[r²SCAN+rVV10] hydroxylated monoclinic HfO2(-111), with 2.3 terminal OH and 2.3 bridging OH per nm², surface Hf atom (bonded to 6 O, and to C of the adsorbate; 1.5 Å below the adsorbate-free surface's top heavy atom) beside intact adsorbed InMe3, coverage 0.76 per nm²: smallest bond length d(Hf–O) = 2.09 Å, max. Hf-O bond distance = 2.23 Å, substrate–adsorbate bond distance d(Hf–C) = 2.41 Å